Calculated properties

Task: estimate the r2SCAN+rVV10 result for polar orthorhombic (Pca21) HfO₂ (clamped to the polar phase's (101) plane at -1% biaxial strain, in its own lowest orientation).
Answer: CN_eff(Hf) 6.8, average bond length of Hf 2.125 Å, CN_eff(O) 3.4 and average bond length of O 2.123 Å